HSE06 ΔSCF on r2SCAN geometries predicts that Os on Cd's site in zinc-blende CdTe in F-43m (charge +2, atom: Cd with 4 Te at 2.81 to 2.98 Å, 4.6 Å from the defect) (remark: such values missed their lab check, which had only other elements) has a Cd 3d BE shift vs. pristine crystal of 0.53 eV.